DFT results

hydroxylated m-ZrO₂(1̄11) at a bridging OH coverage of 4.5 nm⁻², C atom (bonded to N and 3 C; one of 2 alike) of intact adsorbed SiH2(NHtBu)2, coverage 0.75 per nm²; r²SCAN+rVV10 (remark: a bond of the surface opens); bond length C-N: 1.49 Å; bond length C-C: 1.53 Å; height above the adsorbate-free surface's top heavy atom: 2.6 Å